Simulation summary

harmonic transition-state theory on optB88-vdW//rev-vdW-DF2 gives the elementary step cyclo[C(CHCH3)CHCHCHCH]* → cyclo[C(CHCH2)CHCHCHCH]* + H* on the Al/Ir-terminated IrAl(110) surface (remark: the same calculation in rev-vdW-DF2 missed its lab check on barriers) a log10 of the forward rate constant in s⁻¹ (200 °C) of 5.7, a log10 of the forward rate constant in s⁻¹ (300 °C) of 6.8, a log10 of the forward rate constant in s⁻¹ (400 °C) of 7.6, a log10 of the backward rate constant in s⁻¹ (300 °C, per site at unit coverages) of 3.7 and a log10 of the reaction probability per collision from the gas (300 °C) of 0.0. harmonic transition-state theory on rev-vdW-DF2 gives the reaction HCOO* → HCO* + O* on Mo(110) (remark: this method missed its lab check on barriers) a log10 of the forward rate constant in s⁻¹ (200 °C) of 11.0, a log10 of the forward rate constant in s⁻¹ (300 °C) of 11.4, a log10 of the forward rate constant in s⁻¹ (400 °C) of 11.7 and a log10 of the backward rate constant in s⁻¹ (300 °C, per site at unit coverages) of -2.3. harmonic transition-state theory on RPBE//rev-vdW-DF2 gives the reaction cyclo[CCHCHCHCHCH]* + O* → cyclo[CCCHCHCHCH]* + OH* on Ru(10-11) a log10 of the forward rate constant in s⁻¹ (200 °C, per site at unit coverages) of -2.2, a log10 of the forward rate constant in s⁻¹ (300 °C, per site at unit coverages) of 0.5, a log10 of the forward rate constant in s⁻¹ (400 °C, per site at unit coverages) of 2.5 and a log10 of the backward rate constant in s⁻¹ (300 °C, per site at unit coverages) of 3.7. harmonic transition-state theory on rev-vdW-DF2 gives N,N'-dimethylacetamidinate transfer from adsorbed Al(CH3CH(CH2)CH3)(Me-amd) to the Al/Rh-terminated RhAl(110) surface leaving adsorbed Al(CH3CH(CH2)CH3) (Me-amd: N,N'-dimethylacetamidinate) (remark: this method missed its lab check on barriers; DFT didn't follow the whole path) a log10 of the forward rate constant in s⁻¹ (200 °C) of 7.0, a log10 of the forward rate constant in s⁻¹ (300 °C) of 8.0, a log10 of the forward rate constant in s⁻¹ (400 °C) of 8.7 and a log10 of the backward rate constant in s⁻¹ (300 °C, per site at unit coverages) of 10.1. harmonic transition-state theory on r²SCAN+rVV10//rev-vdW-DF2 gives Mo(NH2)I2*-to-Mo(HI)(NH)I* conversion on Mo/N-terminated beta-Mo2N(001) (remark: the same calculation in rev-vdW-DF2 missed its lab check on barriers; the program warned about an electronic state; the barrier may be far too high, as the path may not begin at the reactant's lowest pose; only an estimate, as no saddle converged) a log10 of the forward rate constant in s⁻¹ (200 °C) of -15.9, a log10 of the forward rate constant in s⁻¹ (300 °C) of -10.6, a log10 of the forward rate constant in s⁻¹ (400 °C) of -6.9 and a log10 of the backward rate constant in s⁻¹ (300 °C) of 8.3. harmonic transition-state theory on optB88-vdW//rev-vdW-DF2 gives SiH4* decomposition to SiH3* and H* on the (111) face of rhodium carrying 1.3 acetylacetonate groups per square nanometer (1.57 nm² cell, acac: acetylacetonate) (remark: the same calculation in rev-vdW-DF2 missed its lab check on clean surfaces' barriers; it may split as it lands; the path may rise further; only an estimate, as no saddle converged; further bonds break past the saddle) a log10 of the forward rate constant in s⁻¹ (200 °C) of 12.3, a log10 of the forward rate constant in s⁻¹ (300 °C) of 12.3 and a log10 of the forward rate constant in s⁻¹ (400 °C) of 12.3. harmonic transition-state theory on r²SCAN+rVV10//rev-vdW-DF2 gives the elementary step cyclo[CH(O)CHCH2CH2CHCH]* → 1,3-CHD* + O* over Ir(211) (chd: 1,3-cyclohexadiene) (remark: the same calculation in rev-vdW-DF2 missed its lab check on barriers) a log10 of the forward rate constant in s⁻¹ (200 °C) of 3.6, a log10 of the forward rate constant in s⁻¹ (300 °C) of 5.3, a log10 of the forward rate constant in s⁻¹ (400 °C) of 6.4 and a log10 of the backward rate constant in s⁻¹ (300 °C, per site at unit coverages) of -10.2. harmonic transition-state theory on r²SCAN+rVV10//rev-vdW-DF2 predicts that the dissociation of adsorbed PF3 into adsorbed PF2 and F on the Al/Co-terminated CoAl(110) surface (remark: the same calculation in rev-vdW-DF2 missed its lab check on barriers; the slab's lower magnetic state isn't used) has a log10 of the forward rate constant in s⁻¹ (200 °C) of 2.8, a log10 of the forward rate constant in s⁻¹ (300 °C) of 4.6, a log10 of the forward rate constant in s⁻¹ (400 °C) of 5.9, a log10 of the backward rate constant in s⁻¹ (300 °C, per site at unit coverages) of 0.3 and a log10 of the reaction probability per collision from the gas (300 °C) of 0.0. harmonic transition-state theory on r²SCAN+rVV10//rev-vdW-DF2 gives CH3CH2CH2CH3(ads) → CH3CH2CH2CH2(ads) + H(ads) on Al-terminated RuAl(100) (remark: the same calculation in rev-vdW-DF2 missed its lab check on barriers) a log10 of the forward rate constant in s⁻¹ (200 °C) of -2.5, a log10 of the forward rate constant in s⁻¹ (300 °C) of 0.0, a log10 of the forward rate constant in s⁻¹ (400 °C) of 1.7, a log10 of the backward rate constant in s⁻¹ (300 °C, per site at unit coverages) of 2.7 and a log10 of the reaction probability per collision from the gas (300 °C) of -12.4. harmonic transition-state theory on optB88-vdW//rev-vdW-DF2 predicts that the dissociation of adsorbed CoH(PF3)3 into adsorbed Co(PF3)3 and H on the Co/Si-terminated CoSi(100) surface (remark: the same calculation in rev-vdW-DF2 missed its lab check on barriers) has a log10 of the forward rate constant in s⁻¹ (200 °C) of 10.5, a log10 of the forward rate constant in s⁻¹ (300 °C) of 11.0, a log10 of the forward rate constant in s⁻¹ (400 °C) of 11.3 and a log10 of the backward rate constant in s⁻¹ (300 °C, per site at unit coverages) of 11.3. harmonic transition-state theory on rev-vdW-DF2 gives the reaction CoCl* → Co* + Cl* on Si-terminated CoSi2(111) precovered with 2.7 Co per nm² (1.12 nm² surface supercell) (remark: this method missed its lab check on clean surfaces' barriers; the program warned about an electronic state) a log10 of the forward rate constant in s⁻¹ (200 °C) of 11.3, a log10 of the forward rate constant in s⁻¹ (300 °C) of 11.5, a log10 of the forward rate constant in s⁻¹ (400 °C) of 11.7 and a log10 of the backward rate constant in s⁻¹ (300 °C, per site at unit coverages) of 12.3. harmonic transition-state theory on optB88-vdW//rev-vdW-DF2 gives the reaction SiH4* + Br* → SiH3* + HBr* on Si-terminated C49-TiSi2(021) (axes a < c < b) (remark: the same calculation in rev-vdW-DF2 missed its lab check on barriers; DFT didn't follow the whole path) a log10 of the forward rate constant in s⁻¹ (200 °C, per site at unit coverages) of 3.2, a log10 of the forward rate constant in s⁻¹ (300 °C, per site at unit coverages) of 4.8, a log10 of the forward rate constant in s⁻¹ (400 °C, per site at unit coverages) of 5.9 and a log10 of the backward rate constant in s⁻¹ (300 °C, per site at unit coverages) of 9.9.